Formula  Case  Method  Remark  Result
am-Al₂O₃ with a surface OH concentration of 7.2 per nm²  surface Al atom (bonded to 5 O, and to S of the adsorbate; 2.0 Å below the adsorbate-free surface's top heavy atom) beside intact adsorbed HexSH, adsorbate coverage of 0.45 per nm²  HSE06 ΔSCF on r2SCAN+rVV10 geometries  its lab check passed, but had no case like this; one small patch, and a learned potential made the glass; the surface is metastable, as it has a lower form  core-level Al 2p3/2 binding-energy shift (relative to the substrate's own line) 0.57 eV
adsorbate-free Co (0001) facet  Al atom (in CH3Al; bonded to C, and to 3 Co of the surface) of reacted AlHMe2 (split into CH3Al (on Co), H (on Co) and CH3 (on Co)), adsorbate coverage of 1.19 per nm²  r2SCAN ΔSCF on r2SCAN+rVV10 geometries  not checked against measurements; other products may be lower  core-level Al 2p3/2 binding-energy shift (relative to Al bonded to H and 2 C in gaseous AlHMe2, after adding the adsorbate-free surface's work function) -2.29 eV; initial-state part of the Al 2p3/2 shift (relative to Al bonded to H and 2 C in gaseous AlHMe2, after adding the adsorbate-free surface's work function) 1.40 eV; final-state (screening) part of the Al 2p3/2 shift (relative to Al bonded to H and 2 C in gaseous AlHMe2, after adding the adsorbate-free surface's work function) -3.69 eV
(001)-oriented monoclinic HfO₂ after surface hydroxylation (7.6 × 10¹⁴ OH/cm² in bridging sites)  Al atom (in AlCl2; bonded to 2 Cl, and to 3 O of the surface) of the adsorbed product of the step O-H* + AlCl3 → O-AlCl2* + HCl, adsorbate coverage of 0.95 per nm²  r2SCAN ΔSCF on r2SCAN+rVV10 geometries  not checked against measurements; the product may have lower forms  core-level Al 2p3/2 binding-energy shift (relative to Al bonded to 3 Cl in gaseous AlCl3) -3.31 eV; initial-state part of the Al 2p3/2 shift (relative to Al bonded to 3 Cl in gaseous AlCl3) -2.01 eV; final-state (screening) part of the Al 2p3/2 shift (relative to Al bonded to 3 Cl in gaseous AlCl3) -1.30 eV
bare wurtzite ZnO(10-10)  Al atom (in CH3Al; bonded to C, and to 3 O of the surface) of the adsorbed product of the step AlMe2* → AlMe* + Me* (earlier: AlMe3 monomer dissociates at its bond to Me), coverage 0.75 per nm²  r2SCAN ΔSCF on r2SCAN+rVV10 geometries  not checked against measurements; the product may have lower forms  core-level Al 2p3/2 binding-energy shift (relative to Al bonded to 3 C in gaseous AlMe3) -0.93 eV; initial-state part of the Al 2p3/2 shift (relative to Al bonded to 3 C in gaseous AlMe3) 0.53 eV; final-state (screening) part of the Al 2p3/2 shift (relative to Al bonded to 3 C in gaseous AlMe3) -1.46 eV
clean NiAl(110) slab  surface Al atom (bonded to 6 Ni and 4 Al, and to O of the adsorbate; 0.1 Å above the adsorbate-free surface's top heavy atom) beside intact adsorbed phenol, adsorbate coverage of 1.08 per nm²  r2SCAN ΔSCF on r2SCAN+rVV10 geometries  its lab check passed, but had no case like this  core-level Al 2p3/2 binding-energy shift (relative to the substrate's own line) 0.30 eV; initial-state part of the Al 2p3/2 shift (relative to the substrate's own line) 0.50 eV; final-state (screening) part of the Al 2p3/2 shift (relative to the substrate's own line) -0.20 eV
(0001) face of beta-Si₃N₄ bearing 6.0 OH and 6.0 NH species per square nanometre  Al atom (bonded to O and 2 C, and to O of the surface) of intact adsorbed AlMe2(OiPr), adsorbate coverage of 0.67 per nm²  PBEsol ΔSCF on r2SCAN+rVV10 geometries  not checked against measurements; the surface is metastable, as it has a lower form  core-level Al 2p3/2 binding-energy shift (relative to Al bonded to O and 2 C in gaseous AlMe2(OiPr)) -0.90 eV